| Crystal | Symmetry | System | Method | Remark | Result |
|---|---|---|---|---|---|
| B2 AlPd(110) surface | - | 6.5 Å thick | PW91 | - | density of states within about 0.2 eV of the Fermi level 0.420 states/eV per atom |
| ZrV₂CN₂(112̄0) surface | P3m1 | 6.1 Å thick | PW91 | - | density of states within about 0.2 eV of the Fermi level 0.498 states/eV per atom |
| Mg5Pb | P-62m | (10-10) surface, 4.8 Å film | DFT-PBEsol | doubtful | density of states within about 0.2 eV of the Fermi level 0.452 states/eV per atom |
| Ni | - | film with its surfaces parallel to the (111) planes, about 12 Å thick, with copper in place of the outermost nickel | DFT-PBE | - | density of states within about 0.2 eV of the Fermi level 1.295 states/eV per atom; spin polarisation near the Fermi level -69.61 %; largest spin moment on one atom 0.643 μB |
| HfMoN₂(112̄0) surface | P6̄m2 | 7.3 Å thick | DFT (LDA) | - | density of states within about 0.2 eV of the Fermi level 0.438 states/eV per atom |
| SiWO4 | Cmmm | - | DFT-PBE | - | density of states within about 0.2 eV of the Fermi level 0.293 states/eV per atom |
| L10 NiPd(110) surface | P4/mmm | 3.8 Å thick | DFT (r2SCAN) | - | density of states within about 0.2 eV of the Fermi level 1.373 states/eV per atom; spin polarisation near the Fermi level -77.78 %; largest spin moment on one atom 1.055 μB |
| ordered Sn₀.₅Ge₀.₅ | P6₃mc | - | DFT-PBEsol | - | density of states within about 0.2 eV of the Fermi level 0.038 states/eV per atom |
| Hf₂CuAl₃ | Cm | - | DFT-PBE | - | density of states within about 0.2 eV of the Fermi level 0.359 states/eV per atom |
| AlCu | - | film with its surfaces parallel to the (100) planes, about 9 Å thick, with platinum in place of the outermost aluminum | DFT (LDA) | doubtful | density of states within about 0.2 eV of the Fermi level 0.314 states/eV per atom |
| NiVTe₄(010) surface | P2₁/m | 7.2 Å thick | DFT-PBEsol | - | density of states within about 0.2 eV of the Fermi level 0.620 states/eV per atom |
| PtCuAl₄(101) surface | P4/mmm | 13.4 Å thick | DFT-PBEsol | - | density of states within about 0.2 eV of the Fermi level 0.398 states/eV per atom |
| CoNiSi₄(112̄0) surface | R3̄m | 3.7 Å thick | DFT-PBE | - | density of states within about 0.2 eV of the Fermi level 0.479 states/eV per atom |
| L12 Fe₃Pd(111) surface | Pm3̄m | 8.6 Å thick | WC | - | density of states within about 0.2 eV of the Fermi level 1.220 states/eV per atom; spin polarisation near the Fermi level -77.38 %; largest spin moment on one atom 2.873 μB |
| LaYTe₆ | Amm2 | nanosheet, 1L nanosheet | DFT (LDA) | - | density of states within about 0.2 eV of the Fermi level 0.260 states/eV per atom |
| IrCoGeSi | - | film with its surfaces parallel to the (100) planes, ≈14-Å-thick layer with the outermost Ge substituted by Ti, indices in the ordered crystal's lattice basis | DFT (r2SCAN) | - | density of states within about 0.2 eV of the Fermi level 0.448 states/eV per atom |